First-principles data

crystal; case; theory; remark; result
Si32P4O74 model of phosphosilicate glass with one phosphorus atom per eight silicon atoms; reaction P=O + HCl → P(Cl)-OH of one molecule with one P=O bond, site-averaged over 3 representative bonds; PBE0-D3(BJ) on r2SCAN+rVV10 geometries; "the same calculation in r2SCAN+rVV10 missed its lab check on reaction energies; the glass is a bond-switching model; many such bonds gave no path"; ΔEr with respect to the isolated gas molecule and the empty glass host (exothermic if < 0) 0.87 eV
HfO2 (hafnium oxide); primary O recoil, baddeleyite structure, monoclinic angle β = 99°, a < b < c, 0 K, cell size 192 atoms, knock-on atom 3-coordinated by hafnium, initial kinetic energy 24.8 eV, directed about 3° from [001] and 69° from one of its outward bond vectors, recoil axis offset 1.0 Å from the oxygen atom 2.6 Å ahead, single simulation; r2SCAN molecular dynamics; may be off, as a trajectory didn't conserve energy well; "time of maximum potential energy 51.3 fs; distance between the recoiling atom and its original site at the time of maximum PE 4.46 Å; minimum Hf–Hf distance reached in the cell 2.88 Å; Hf–O distance of closest approach in the simulation cell 1.54 Å; minimum O–O distance reached in the cell 1.28 Å"